Simulation summary

Task: estimate the B3LYP-D4/C-PCM result for the sixth transition state in the aqueous cleavage of the Si-N bond of Si(NH2)3-NHSiH3 (a cluster model of silicon nitride) by HF with HCl (3 further explicit waters, etchant at 1 mol/L, its parts already together, associative path; at this point: Si-N breaks).
Answer: length of the Si–N bond to the leaving group 2.689 Å and imaginary-mode frequency νi (magnitude) 98 cm⁻¹

Task: estimate the optB88-vdW//r2SCAN+rVV10 result for an inhibitor layer of thiophene (bound by thiophene → C4H3S* + ½ H2) on clean Cu(111) (supercell area of 1.48 nm²) (remark: r2SCAN+rVV10 missed its lab check on layers' densities and losses; the full layer is unfavourable at 200 °C and 100 Pa).
Answer: reaction energy per additional molecule on increasing the coverage from 4 to 4.7 nm⁻² 0.03 eV and reaction energy per additional molecule on increasing the coverage from 4.7 to 5.4 nm⁻² 1.27 eV

Q: What does transition-state theory on RPBE with r2SCAN+rVV10's prefactor give for a single Pt atom adsorbed at a close-packed step of Mo(110) (remark: the same calculation in r2SCAN+rVV10 missed its lab check on barriers)?
A: The single-path rate of terrace migration by hopping at 25 °C is 1200 s⁻¹, the single-path rate of terrace migration by hopping at 100 °C is 74000 s⁻¹, the single-path rate of terrace migration by hopping at 250 °C is 8.2e+06 s⁻¹ and the single-path rate of terrace migration by hopping at 400 °C is 1.1e+08 s⁻¹.

Q: What does LAK ΔSCF on r2SCAN geometries give for a Zn atom (neighbours O at 1.94, 1.96 and 2.24 Å; H at 1.59 Å; nearest metal Ga at 2.91 Å; 1.59 Å from the defect) at interstitial H (charge -1; as H on metal; nearest metals Zn at 1.6 Å, Ga at 1.8 Å, In at 3.1 Å, Ga at 3.2 Å and Ga at 3.2 Å) in amorphous In-Ga-Zn oxide (In:Ga:Zn = 1:2:1) (remark: not checked against measurements; a learned potential made the glass; usually not the lowest form at this charge; without the cell's charged background, about 0.2 eV higher per unit of positive charge)?
A: The EB(Zn 2p) − ⟨EB(Zn 2p, defect-free film)⟩ is 0.03 eV.